DFT results

Cs2Li5Zn2Cl11 (cesium lithium zinc chloride) in C2 by r2SCAN -> computed band gap 5.32 eV
VBe2 intermetallic in Fd-3m by r2SCAN -> computed band gap 0.00 eV
GdRuGe (gadolinium ruthenium germanide) in Pnma by r2SCAN -> computed band gap 0.00 eV
Sr2AsF in I-42d by r2SCAN -> computed band gap 0.80 eV
Ag2Cr4O13 in P1 by r²SCAN+U -> computed band gap 1.09 eV
Na2(N3)F in C2/m by HSE06 -> computed band gap 5.63 eV
S2O7I3Cl3 in P1 by PBE+D3 -> computed band gap 1.34 eV
Ca2FeH6 (calcium iron hydride) in Fm-3m, start: r²SCAN by GW (G0W0@r²SCAN) -> computed band gap 3.04 eV
Cs2Pd2TeSe4 in Fmmm by HSE06 -> computed band gap 1.11 eV
Sr2VN3 (strontium vanadium nitride) in C2/c by r2SCAN -> computed band gap 1.87 eV
LiCu3O4 (lithium copper oxide) in C2/m by HSE06 -> computed band gap 1.72 eV
HgIr2S4 in Fd-3m by HSE06 -> computed band gap 1.87 eV